1. a free-standing (100) film of 8 cation layers cut from tetragonal (P42/nmc) ZrO2, indexed on a 3.6 × 3.6 × 5.2 Å cell, with 1 H2O taken up on each face per 37 Å² cell: r²SCAN+rVV10 (remark: not checked against measurements; it may have no barrier to the lower form; only metastable) energy measured from the monoclinic (P21/c) bulk and a reservoir of free H2O at 0 K 335.6 meV per cation, excess energy over the most stable geometry identified for the same slab 12 meV per cation
2. a free-standing (111) film of 3 cation layers cut from monoclinic (P21/c) Hf0.5Zr0.5O2, Hf and Zr in alternate planes, with 4 H2O taken up on each face per 49 Å² cell: PBEsol on r²SCAN+rVV10 geometries (remark: not checked against measurements) energy measured from the monoclinic (P21/c) bulk and a reservoir of free H2O at 0 K -121.9 meV per cation